According to DFT-HSE06, Ni on C's site in C [Fd-3m] (charge 0, spin 1, about C3v symmetry, nucleus: C with 4 C at 1.51 to 1.55 Å, 2.61 Å from the atom with the most spin, mean of 3 alike) has a principal ¹³C hyperfine value (smallest in size) of 2.79 MHz, a principal ¹³C hyperfine value (middle in size) of 3.19 MHz, a principal ¹³C hyperfine value (largest in size) of 5.59 MHz and a core-polarization part of the isotropic ¹³C hyperfine coupling of -0.61 MHz.
At the DFT-HSE06 level, a Cd-for-Si substitution in 4H-CSi (4H polytype, charge -1, spin 1/2, on the hexagonal site of Si, about C1 symmetry, nucleus: C with 4 Si at 1.88 to 1.89 Å, 2.87 Å from the atom with the most spin) shows a principal ¹³C hyperfine value (smallest in size) of 4.43 MHz, a principal ¹³C hyperfine value (middle in size) of 4.59 MHz, a principal ¹³C hyperfine value (largest in size) of 30.0 MHz and a core-polarization part of the isotropic ¹³C hyperfine coupling of -9.51 MHz.
According to DFT-HSE06, C on N's site next to Li on Al's site in wurtzite AlN [P63mc] (charge 0, spin 1/2, about Cs symmetry, nucleus: C with 1 N at 1.55 Å and 4 Al at 1.90 to 2.27 Å, part of the defect and with the most spin) (remark: this charge is never the stable one) has a principal ¹³C hyperfine value (smallest in size) of -5.03 MHz, a principal ¹³C hyperfine value (middle in size) of -7.69 MHz, a principal ¹³C hyperfine value (largest in size) of 159 MHz and a core-polarization part of the isotropic ¹³C hyperfine coupling of -63.0 MHz.